Simulation summary

anatase titanium dioxide in I4_1/amd, nickel on the titanium site, charge 0, atom: Ti with 6 O at 1.91 to 2.01 Å, 3.0 Å from the defect by r2SCAN (remark: metastable, as the same atoms form a lower defect) → net Bader charge on Ti in the ground state 2.34 e, Δq_Bader(Ti) relative to the pristine bulk 0.00 e